HSE06 hybrid DFT run on CoNi2Ga3 [P4/mmm], at 6 GPa finished: N(E) within ~0.2 eV of E_F = 0.235 states/eV per atom
r²SCAN+SOC run on MnFe3 [Pm-3m] finished: N(E) within ~0.2 eV of E_F = 0.651 states/eV per atom, maximum local spin moment = 3.592 Bohr magnetons, maximum absolute site-resolved orbital moment m_orb = 0.043 Bohr magnetons